Compound & Symmetry & Method & Mean electron effective mass [electron masses] \\
\hline
Sr$_3$Al$_2$O$_6$ & #167 & MS1 & 0.45 \\